Computed values

* NaFe₂OF₅ (space group Imm2): r2SCAN+U ΔHf -2.5 eV/atom
* NdNiSb (space group P6₃/mmc): DFT (PBE) ΔHf -0.8 eV/atom
* PtBi₂ (space group C2/m): r2SCAN+rVV10 ΔHf -0.2 eV/atom
* distorted infinite-layer CaFeO₂: r2SCAN+U ΔHf -2.4 eV/atom
* Y₃PdGe₂ (space group Pnma): r2SCAN meta-GGA ΔHf -1.0 eV/atom
* KCuMnS3 (space group Cmcm): DFT (PBE) ΔHf -0.7 eV/atom
* Heusler Fe₂TiSb: r2SCAN meta-GGA ΔHf -0.1 eV/atom
* KIF₄ (space group I4/mcm): r2SCAN+rVV10 ΔHf -2.1 eV/atom
* CdRe₃N₆ (space group R3): DFT (PBE) ΔHf 0.2 eV/atom
* Co₂V₂O₇ (space group C2/m): r2SCAN+U ΔHf -2.0 eV/atom
* LiMgNiH₆ (space group F-43m): r2SCAN meta-GGA ΔHf -0.2 eV/atom
* Sr₂YPO₆ (space group Fm-3m): r2SCAN meta-GGA ΔHf -3.1 eV/atom